Crystal & Space group & Theory & Transverse speed of sound in a polycrystal [km/s] & Elastic Debye temperature [K] \\
\hline
Fe2Co2Pd4AsP3 & Fmm2 & r2SCAN & 2.560 & 366.1 \\